Within DFT (PBEsol), tetragonal Ti4ZnGe7 in I-4m2 is found to have a density of states within about 0.4 eV of the Fermi level of 0.392 states/eV per atom, a shear modulus (Hill average) of 86.40 GPa, a Young's modulus (Hill average) of 209.7 GPa, an elastic constant C11 of 229.4 GPa, an elastic constant C12 of 104.3 GPa and an elastic constant C13 of 61.18 GPa.

A Pd_Rh center in hexagonal Mg2RhSn in P6_3/mmc (sublattice concentration 1/8) was studied in hybrid DFT (HSE06), where its density of states within about 0.4 eV of the Fermi level equals 0.280 states/eV per atom.

A neutral Mo_Ti center (site 1 of 2) in rhombohedral Ti4NbMo3C4 in R3m (24 atoms/cell) was studied in HISS, where its density of states within about 0.4 eV of the Fermi level equals 0.533 states/eV per atom.

Ni12Sn3Bi in P4/mmm was studied in DFT (PBEsol), where its density of states within about 0.4 eV of the Fermi level equals 0.631 states/eV per atom, its shear modulus (Hill average) equals 83.73 GPa, its Young's modulus (Hill average) equals 218.1 GPa, its elastic constant C11 equals 274.8 GPa, its elastic constant C12 equals 137.9 GPa and its elastic constant C13 equals 140.0 GPa.